At the OFR2 level, LuTi₂AlGa₃ in Fmm2, #42 shows a cell volume per atom of 17 Å³ per atom. At the LDA level, Na₂SiTeO₆ in R3, #146 (remark: doubtful) shows a harmonic average of the effective mass of holes over crystal directions of 5.036 m₀. According to HSE06, HgSnS₂ in P4/mmm, #123 (remark: doubtful: it includes the strain energy of another functional's geometry) has a ΔEf of -0.2 eV per atom. At the LDA level, BaPtTe in I4₁md, #109 shows a density of states N(E) averaged over approximately EF ± 0.4 eV of 0.214 states/eV per atom.